Compound & System & Method & Remark & Result \\
\hline
the reaction Ni(iPr-dad)* → Ni* + iPr-dad* on Ni-terminated δ-Ni2Si(100) (axes b < a < c) & iPr-dad: 1,4-diisopropyl-1,4-diazabutadiene & harmonic transition-state theory on optB88-vdW//rev-vdW-DF2 & the same calculation in rev-vdW-DF2 missed its lab check on barriers; an earlier saddle may be higher & log10 of the rate constant of the forward reaction in s⁻¹ at 200 °C 9.1; log10 of the rate constant of the forward reaction in s⁻¹ at 300 °C 9.8; log10 of the rate constant of the forward reaction in s⁻¹ at 400 °C 10.3; 300 °C reverse rate constant per site at unit coverages, log10(k/s⁻¹) 10.6 \\
CF$_2$O(a) → CFO(a) + F(a) on the Co(0001) facet & - & harmonic transition-state theory on optB88-vdW//rev-vdW-DF2 & the same calculation in rev-vdW-DF2 missed its lab check on barriers & log10 of the rate constant of the forward reaction in s⁻¹ at 200 °C 12.4; log10 of the rate constant of the forward reaction in s⁻¹ at 300 °C 12.5; log10 of the rate constant of the forward reaction in s⁻¹ at 400 °C 12.5; 300 °C reverse rate constant per site at unit coverages, log10(k/s⁻¹) 2.6; reactive sticking coefficient at 300 °C (log10) -0.2 \\
surface step RhF* -> Rh* + F* on MnP-type RhSi (011), Si-terminated, in the b < a < c axis setting & - & harmonic transition-state theory on optB88-vdW//rev-vdW-DF2 & the same calculation in rev-vdW-DF2 missed its lab check on barriers; a bond is so stretched that an adsorbate may be little more than its pieces & log10 of the rate constant of the forward reaction in s⁻¹ at 200 °C 10.3; log10 of the rate constant of the forward reaction in s⁻¹ at 300 °C 10.7; log10 of the rate constant of the forward reaction in s⁻¹ at 400 °C 10.9 \\
the reaction CH3C(C)OH* + O* → CH3C(C)O* + OH* on Ru(0001) & - & harmonic transition-state theory on r2SCAN+rVV10//rev-vdW-DF2 & the same calculation in rev-vdW-DF2 missed its lab check on barriers; no saddle was found on the path & log10(k$_f$/s⁻¹) at 200 °C, per site at unit coverages 8.0; log10(k$_f$/s⁻¹) at 300 °C, per site at unit coverages 9.0; log10(k$_f$/s⁻¹) at 400 °C, per site at unit coverages 9.8 \\
the reaction CHCHCHCCH* → CHCCHCHC* + H* on Si-terminated NbSi2(10-12) & - & harmonic transition-state theory on r2SCAN+rVV10//rev-vdW-DF2 & the same calculation in rev-vdW-DF2 missed its lab check on barriers & log10 of the rate constant of the forward reaction in s⁻¹ at 200 °C 5.0; log10 of the rate constant of the forward reaction in s⁻¹ at 300 °C 6.4; log10 of the rate constant of the forward reaction in s⁻¹ at 400 °C 7.5; 300 °C reverse rate constant per site at unit coverages, log10(k/s⁻¹) 4.9 \\
CH$_3$CCH$_2$* + O* → CH$_3$CCH* + OH* on Mo(110) & - & harmonic transition-state theory on r2SCAN+rVV10//rev-vdW-DF2 & the same calculation in rev-vdW-DF2 missed its lab check on barriers; a lower path, on which other bonds change too, may exist & log10(k$_f$/s⁻¹) at 200 °C, per site at unit coverages 0.0; log10(k$_f$/s⁻¹) at 300 °C, per site at unit coverages 2.3; log10(k$_f$/s⁻¹) at 400 °C, per site at unit coverages 4.0; 300 °C reverse rate constant per site at unit coverages, log10(k/s⁻¹) 1.5 \\
Al(CH$_3$)$_2$Cl* → Al(CH$_3$)Cl* + CH$_3$* on Rh(111) & - & harmonic transition-state theory on r2SCAN+rVV10//rev-vdW-DF2 & the same calculation in rev-vdW-DF2 missed its lab check on barriers; it probably has a faster way to split; the slab's lower magnetic state isn't used & log10 of the rate constant of the forward reaction in s⁻¹ at 200 °C 12.2; log10 of the rate constant of the forward reaction in s⁻¹ at 300 °C 12.2; log10 of the rate constant of the forward reaction in s⁻¹ at 400 °C 12.2; 300 °C reverse rate constant per site at unit coverages, log10(k/s⁻¹) 9.2; reactive sticking coefficient at 300 °C (log10) 0.0 \\
O$_2$ dissociation (O$_2$* → 2 O*) on Ir(111) with 1.9 preadsorbed acac ligands per nm² & 1.61 nm² cell, acac: acetylacetonate & harmonic transition-state theory on optB88-vdW//rev-vdW-DF2 & the same calculation in rev-vdW-DF2 missed its lab check on clean surfaces' barriers; an adsorbed state may be short-lived; the barrier may be too high, as the path starts above the reactants' lowest state & log10 of the rate constant of the forward reaction in s⁻¹ at 200 °C 10.2; log10 of the rate constant of the forward reaction in s⁻¹ at 300 °C 10.7; log10 of the rate constant of the forward reaction in s⁻¹ at 400 °C 11.1 \\
CCCC(CF$_2$)O* → CCCC(CF)O* + F* on the Al-terminated θ-CuAl$_2$(001) surface & - & harmonic transition-state theory on r2SCAN+rVV10//rev-vdW-DF2 & the same calculation in rev-vdW-DF2 missed its lab check on barriers & log10 of the rate constant of the forward reaction in s⁻¹ at 200 °C 8.9; log10 of the rate constant of the forward reaction in s⁻¹ at 300 °C 9.6; log10 of the rate constant of the forward reaction in s⁻¹ at 400 °C 10.1 \\
the reaction Ir(acac)(CO)2* → Ir(CH3C(O)CHC(CH2)O)(CO)2* + H* on Si-terminated IrSi(011) (axes b < a < c) & acac: acetylacetonate & harmonic transition-state theory on optB88-vdW//rev-vdW-DF2 & the same calculation in rev-vdW-DF2 missed its lab check on barriers & log10 of the rate constant of the forward reaction in s⁻¹ at 200 °C 8.5; log10 of the rate constant of the forward reaction in s⁻¹ at 300 °C 9.0; log10 of the rate constant of the forward reaction in s⁻¹ at 400 °C 9.5; reactive sticking coefficient at 300 °C (log10) 0.0 \\
step in which adsorbed AlCl₃ and adsorbed RhCl₃ react to give adsorbed AlCl₄ and adsorbed RhCl₂ on Al/Rh-terminated RhAl(110) & - & harmonic transition-state theory on RPBE//rev-vdW-DF2 & close to its periodic image, so may depend on the cell's size; an earlier saddle may be higher; further bonds break past the saddle & log10(k$_f$/s⁻¹) at 200 °C, per site at unit coverages 8.7; log10(k$_f$/s⁻¹) at 300 °C, per site at unit coverages 9.2; log10(k$_f$/s⁻¹) at 400 °C, per site at unit coverages 9.6; 300 °C reverse rate constant per site at unit coverages, log10(k/s⁻¹) 3.8 \\
AlHF(a) → AlF(a) + H(a) on the W(110) facet & - & harmonic transition-state theory on r2SCAN+rVV10//rev-vdW-DF2 & the same calculation in rev-vdW-DF2 missed its lab check on barriers & log10 of the rate constant of the forward reaction in s⁻¹ at 200 °C 12.9; log10 of the rate constant of the forward reaction in s⁻¹ at 300 °C 13.0; log10 of the rate constant of the forward reaction in s⁻¹ at 400 °C 13.0; 300 °C reverse rate constant per site at unit coverages, log10(k/s⁻¹) 11.1 \\
the reaction N2* → 2 N* on Si-terminated CoSi2(111) & - & harmonic transition-state theory on rev-vdW-DF2 & this method missed its lab check on barriers; the surface itself rearranges; a much lower path may exist & log10 of the rate constant of the forward reaction in s⁻¹ at 200 °C -13.3; log10 of the rate constant of the forward reaction in s⁻¹ at 300 °C -9.5; log10 of the rate constant of the forward reaction in s⁻¹ at 400 °C -6.7; 300 °C reverse rate constant per site at unit coverages, log10(k/s⁻¹) 2.2; reactive sticking coefficient at 300 °C (log10) -21.8 \\
adsorbed Ta(CH$_3$)Br$_4$ + adsorbed H → adsorbed TaBr$_4$ + adsorbed CH$_4$ on Al-terminated Al$_3$Ta(110) & - & harmonic transition-state theory on RPBE//rev-vdW-DF2 & a lower minimum lies just before the saddle & log10(k$_f$/s⁻¹) at 200 °C, per site at unit coverages 6.6; log10(k$_f$/s⁻¹) at 300 °C, per site at unit coverages 7.7; log10(k$_f$/s⁻¹) at 400 °C, per site at unit coverages 8.4 \\
cleavage of bromine from surface-bound AlBrI$_3$, with AlI$_3$ and Br both staying adsorbed, on Al$_3$Ti(110) terminated by aluminum & - & harmonic transition-state theory on r2SCAN+rVV10//rev-vdW-DF2 & the same calculation in rev-vdW-DF2 missed its lab check on barriers & log10 of the rate constant of the forward reaction in s⁻¹ at 200 °C 2.5; log10 of the rate constant of the forward reaction in s⁻¹ at 300 °C 4.3; log10 of the rate constant of the forward reaction in s⁻¹ at 400 °C 5.5; 300 °C reverse rate constant per site at unit coverages, log10(k/s⁻¹) -4.5 \\
the reaction SiBr2N(CH3)2* → N(CH3)2* + SiBr2* on Si-terminated TaSi2(10-12) & - & harmonic transition-state theory on rev-vdW-DF2 & this method missed its lab check on barriers & log10 of the rate constant of the forward reaction in s⁻¹ at 200 °C 5.6; log10 of the rate constant of the forward reaction in s⁻¹ at 300 °C 7.0; log10 of the rate constant of the forward reaction in s⁻¹ at 400 °C 7.9; 300 °C reverse rate constant per site at unit coverages, log10(k/s⁻¹) 8.5 \\
the reaction CH2CCHC(CH2)O* → CH2CCHCCH2* + O* on Ni/Si-terminated NiSi(010) (axes b < a < c) & - & harmonic transition-state theory on r2SCAN+rVV10//rev-vdW-DF2 & the same calculation in rev-vdW-DF2 missed its lab check on barriers & log10 of the rate constant of the forward reaction in s⁻¹ at 200 °C 1.4; log10 of the rate constant of the forward reaction in s⁻¹ at 300 °C 3.4; log10 of the rate constant of the forward reaction in s⁻¹ at 400 °C 4.9; 300 °C reverse rate constant per site at unit coverages, log10(k/s⁻¹) -5.7 \\
cleavage of chlorine from surface-bound MoO$_2$Cl, with MoO$_2$ and Cl both staying adsorbed, on Mo$_5$Si$_3$(110) terminated by silicon & - & harmonic transition-state theory on r2SCAN+rVV10//rev-vdW-DF2 & the same calculation in rev-vdW-DF2 missed its lab check on barriers; the saddle is mainly another motion than the bond's breaking & log10 of the rate constant of the forward reaction in s⁻¹ at 200 °C 4.4; log10 of the rate constant of the forward reaction in s⁻¹ at 300 °C 6.0; log10 of the rate constant of the forward reaction in s⁻¹ at 400 °C 7.1; 300 °C reverse rate constant per site at unit coverages, log10(k/s⁻¹) 5.3 \\
HfNCl$_2$* + H* → HfNCl* + HCl* on HfN(100) (Hf/N termination) & - & harmonic transition-state theory on r2SCAN+rVV10//rev-vdW-DF2 & the same calculation in rev-vdW-DF2 missed its lab check on barriers; the program warned about an electronic state; freeing the products takes more than this barrier; a much lower path may exist; only an estimate, as no saddle converged; a reactant or product has no intact minimum & log10(k$_f$/s⁻¹) at 200 °C, per site at unit coverages -21.6; log10(k$_f$/s⁻¹) at 300 °C, per site at unit coverages -15.5; log10(k$_f$/s⁻¹) at 400 °C, per site at unit coverages -11.1 \\
dissociation step Mo(HI)N(ad) → MoN(ad) + HI(ad) on β-Mo$_2$N(001) with mixed Mo/N termination & - & harmonic transition-state theory on rev-vdW-DF2 & this method missed its lab check on barriers & log10 of the rate constant of the forward reaction in s⁻¹ at 200 °C 9.2; log10 of the rate constant of the forward reaction in s⁻¹ at 300 °C 9.8; log10 of the rate constant of the forward reaction in s⁻¹ at 400 °C 10.3; 300 °C reverse rate constant per site at unit coverages, log10(k/s⁻¹) 11.1 \\
the reaction HCHO* → CH2* + O* on Si-terminated PtSi(011) (axes b < a < c) & - & harmonic transition-state theory on rev-vdW-DF2 & this method missed its lab check on barriers & log10 of the rate constant of the forward reaction in s⁻¹ at 200 °C 2.5; log10 of the rate constant of the forward reaction in s⁻¹ at 300 °C 4.4; log10 of the rate constant of the forward reaction in s⁻¹ at 400 °C 5.8; reactive sticking coefficient at 300 °C (log10) 0.0 \\
TiNCl_ad → TiCl_ad + N_ad on TiN(100) (mixed N and Ti termination) & - & harmonic transition-state theory on optB88-vdW//rev-vdW-DF2 & the same calculation in rev-vdW-DF2 missed its lab check on barriers & log10 of the rate constant of the forward reaction in s⁻¹ at 200 °C -23.2; log10 of the rate constant of the forward reaction in s⁻¹ at 300 °C -17.0; log10 of the rate constant of the forward reaction in s⁻¹ at 400 °C -12.5; 300 °C reverse rate constant per site at unit coverages, log10(k/s⁻¹) 9.7 \\
step Al(Me-amd)I2_ads → Al(Me-amd)I_ads + I_ads over Al/Sc-terminated Al$_3$Sc(111) & Me-amd: N,N'-dimethylacetamidinate & harmonic transition-state theory on optB88-vdW//rev-vdW-DF2 & the same calculation in rev-vdW-DF2 missed its lab check on barriers; an adsorbate has partly split & log10 of the rate constant of the forward reaction in s⁻¹ at 200 °C 11.6; log10 of the rate constant of the forward reaction in s⁻¹ at 300 °C 11.7; log10 of the rate constant of the forward reaction in s⁻¹ at 400 °C 11.8 \\
the reaction CH2NH2* → CH2NH* + H* on Si-terminated Mo3Si(110) & - & harmonic transition-state theory on rev-vdW-DF2 & this method missed its lab check on barriers & log10 of the rate constant of the forward reaction in s⁻¹ at 200 °C 1.5; log10 of the rate constant of the forward reaction in s⁻¹ at 300 °C 3.5; log10 of the rate constant of the forward reaction in s⁻¹ at 400 °C 4.9; 300 °C reverse rate constant per site at unit coverages, log10(k/s⁻¹) 6.2 \\
*SiH$_2$I$_2$ → *SiH$_2$I + *I on the Co/Si-terminated CoSi(100) facet & - & harmonic transition-state theory on RPBE//rev-vdW-DF2 & an adsorbate has partly split; it probably has a faster way to split & log10 of the rate constant of the forward reaction in s⁻¹ at 200 °C 10.9; log10 of the rate constant of the forward reaction in s⁻¹ at 300 °C 11.1; log10 of the rate constant of the forward reaction in s⁻¹ at 400 °C 11.3 \\
cleavage of fluorine from surface-bound SiHF$_3$, with SiHF$_2$ and F both staying adsorbed, on tetragonal MoSi$_2$(112) terminated by silicon & - & harmonic transition-state theory on RPBE//rev-vdW-DF2 & - & log10 of the rate constant of the forward reaction in s⁻¹ at 200 °C 0.5; log10 of the rate constant of the forward reaction in s⁻¹ at 300 °C 2.4; log10 of the rate constant of the forward reaction in s⁻¹ at 400 °C 3.8; 300 °C reverse rate constant per site at unit coverages, log10(k/s⁻¹) -3.9; reactive sticking coefficient at 300 °C (log10) -13.7 \\
adsorbed NiCl$_2$ + adsorbed H → adsorbed NiCl + adsorbed HCl on Si-terminated NiSi$_2$(111) & - & harmonic transition-state theory on rev-vdW-DF2 & this method missed its lab check on barriers & log10(k$_f$/s⁻¹) at 200 °C, per site at unit coverages -2.8; log10(k$_f$/s⁻¹) at 300 °C, per site at unit coverages 0.1; log10(k$_f$/s⁻¹) at 400 °C, per site at unit coverages 2.1; 300 °C reverse rate constant per site at unit coverages, log10(k/s⁻¹) 3.1 \\
CH$_2$C(CH$_2$)O* + O* → CH$_2$C(CH)O* + OH* on Cu(111) & - & harmonic transition-state theory on RPBE//rev-vdW-DF2 & - & log10(k$_f$/s⁻¹) at 200 °C, per site at unit coverages 0.7; log10(k$_f$/s⁻¹) at 300 °C, per site at unit coverages 2.9; log10(k$_f$/s⁻¹) at 400 °C, per site at unit coverages 4.4; 300 °C reverse rate constant per site at unit coverages, log10(k/s⁻¹) 7.5 \\
*CoH(PF$_3$) → *Co(PF$_3$) + *H on the Al/Co-terminated CoAl(110) facet & - & harmonic transition-state theory on r2SCAN+rVV10//rev-vdW-DF2 & the same calculation in rev-vdW-DF2 missed its lab check on barriers; a ligand is bound by another atom than usual; the energy of spin polarization is rev-vdW-DF2's; the program warned about an electronic state; may be too high, as its change with spin is borrowed; the slab's lower magnetic state isn't used & log10 of the rate constant of the forward reaction in s⁻¹ at 200 °C 11.0; log10 of the rate constant of the forward reaction in s⁻¹ at 300 °C 11.5; log10 of the rate constant of the forward reaction in s⁻¹ at 400 °C 11.8 \\
adsorbed RuHCl(CO)$_3$ + adsorbed H → adsorbed RuCl(CO)$_3$ + adsorbed H$_2$ on Al-terminated RuAl(100) & - & harmonic transition-state theory on rev-vdW-DF2 & this method missed its lab check on barriers & log10(k$_f$/s⁻¹) at 200 °C, per site at unit coverages 1.7; log10(k$_f$/s⁻¹) at 300 °C, per site at unit coverages 3.6; log10(k$_f$/s⁻¹) at 400 °C, per site at unit coverages 4.9; 300 °C reverse rate constant per site at unit coverages, log10(k/s⁻¹) 3.1 \\
the reaction CH3NH2* → CH2NH2* + H* on Al/Ir-terminated IrAl(110) & - & harmonic transition-state theory on RPBE//rev-vdW-DF2 & - & log10 of the rate constant of the forward reaction in s⁻¹ at 200 °C 3.0; log10 of the rate constant of the forward reaction in s⁻¹ at 300 °C 4.6; log10 of the rate constant of the forward reaction in s⁻¹ at 400 °C 5.8; 300 °C reverse rate constant per site at unit coverages, log10(k/s⁻¹) 3.4; reactive sticking coefficient at 300 °C (log10) -8.6 \\
the reaction CH3N* → CH3* + N* on N-terminated ε-TaN(10-11) & - & harmonic transition-state theory on RPBE//rev-vdW-DF2 & - & log10 of the rate constant of the forward reaction in s⁻¹ at 200 °C -2.0; log10 of the rate constant of the forward reaction in s⁻¹ at 300 °C 0.7; log10 of the rate constant of the forward reaction in s⁻¹ at 400 °C 2.5; 300 °C reverse rate constant per site at unit coverages, log10(k/s⁻¹) -3.8 \\